Simulation summary

Formula, Symmetry, System, Method, Remark, Result, observed
rhombohedral InGa6P7, R3m, at p = 6 GPa, r2SCAN+D4, -, theoretical smallest direct gap 1.645 eV, -
tetragonal Sr4AsBiO, I4mm, -, LDA, "doubtful: the k-mesh, or the interpolation on it, may be too coarse", mean electronic relative permittivity 9.824, -
half-Heusler HfPdSn, -, at p = 1.5 GPa, HSE06, -, theoretical smallest direct gap 1.770 eV, -
trigonal Mg2Al2S2Se3, P-3m1, -3% axial strain in the [1-100] direction, rVV10, -, volume 22.3 Å³ per atom, -
tetragonal CdMgZn2Te4, I-4, -, r2SCAN-L, -, theoretical band gap 1.72 eV, -
monoclinic indium sulfide, C2/c, -, r²SCAN, doubtful, mean electronic relative permittivity 7.671; long-wavelength refractive index (mean over directions) 2.770, "In2S3 (I41/amd): electronic permittivity = 6.5; In2S3 (γ, P-3m1): refractive index = 3.06 (300 K, As-doped)"
rhombohedral ZrTi2NbN4, R3m, -, PBEsol, without LO-TO splitting, highest zone-center phonon frequency 575 cm⁻¹, -
trigonal Sc2N, P-3m1, -, SevenNet-l3i5 (machine-learned potential), without LO-TO splitting, highest zone-center phonon frequency 427 cm⁻¹, -
monoclinic HfTi4Mn, C2/m, -3.6% equibiaxial strain in (001), PBEsol, -, volume 15.4 Å³ per atom, -
A15 V3Sb, Pm-3n, -, PET-OMat-S (machine-learned potential), -, formation energy -0.20 eV per atom, -
Sr3CaAu2Sb2, P-4m2, -, SOGGA, -, formation energy -0.84 eV per atom, -
Sr3Cu2O5, Immm, -, MACE-MPA-0 (machine-learned potential), -, shear modulus (Hill average) 57.18 GPa; Young's modulus (Hill average) 144.6 GPa; Poisson's ratio (Hill average) 0.265; longitudinal speed of sound in a polycrystal 5.740 km/s; transverse speed of sound in a polycrystal 3.248 km/s; elastic Debye temperature 442.0 K, -